{"formula": "Cd1 Se4 Te1 Zn4", "sg": "R3m, #160", "case": "+1.6% biaxial strain in the (11-20) plane", "xc": "Stillinger-Weber (force field)", "softest optical mode frequency at q = 0 (negative if unstable) [cm^-1]": 37.87}
{"formula": "O4 Sc2 Sr1", "sg": "P21/m, #11", "xc": "PBEsol", "softest optical mode frequency at q = 0 (negative if unstable) [cm^-1]": 82.40, "ε_∞ (isotropic average)": 4.167, "long-wavelength index of refraction (isotropic average)": 2.041}
{"formula": "Cd5 S4 Se1", "sg": "Cm, #8", "xc": "Stillinger-Weber (force field)", "softest optical mode frequency at q = 0 (negative if unstable) [cm^-1]": 88.28}
{"formula": "C1 O1 S1", "sg": "R3m, #160", "case": "at 4.5 GPa", "xc": "MACE-MPA-0+D3(BJ) (machine-learned potential)", "softest optical mode frequency at q = 0 (negative if unstable) [cm^-1]": 98.29}
{"formula": "1T-TiS2", "case": "+3.38% shear strain between [11-20] and [1-100]", "xc": "GFN1-xTB (tight binding)", "softest optical mode frequency at q = 0 (negative if unstable) [cm^-1]": 217.2}
{"formula": "CsNa2Sb", "sg": "R3m", "xc": "MACE-MPA-0 (machine-learned potential)", "softest optical mode frequency at q = 0 (negative if unstable) [cm^-1]": 33.82}
{"formula": "K2SrGeCl6", "sg": "R3", "xc": "MACE-MPA-0 (machine-learned potential)", "softest optical mode frequency at q = 0 (negative if unstable) [cm^-1]": 51.66}
{"formula": "CsKAs2O4", "sg": "C2", "xc": "PBEsol", "softest optical mode frequency at q = 0 (negative if unstable) [cm^-1]": 40.06, "ε_∞ (isotropic average)": 3.348, "long-wavelength index of refraction (isotropic average)": 1.830}